{"compound": "amorphous InGaZnO4 (cooled at 270 K/ps)", "system": "Zn atom (bonded to 3 O at 1.90 to 1.95 Å), defect-free, quenched sample 4", "method": "HSE06 on r²SCAN geometries", "remark": "such values missed their lab check; a learned potential made the glass", "C_Q (e²qQ/h) of ⁶⁷Zn [MHz]": 50.5}
{"compound": "amorphous indium gallium zinc oxide with an atomic ratio of In:Ga:Zn = 1:1:2", "system": "Zn atom (bonded to 4 O; 2.57 Å from the defect) at interstitial H (charge +1; as a hydroxyl; nearest metals Ga at 2.5 Å, Zn at 2.6 Å, Zn at 2.6 Å, Ga at 2.7 Å and In at 2.7 Å)", "method": "HSE06 on r²SCAN geometries", "remark": "such values missed their lab check; a learned potential made the glass; the sign means little, as η is near 1", "C_Q (e²qQ/h) of ⁶⁷Zn [MHz]": 12.7}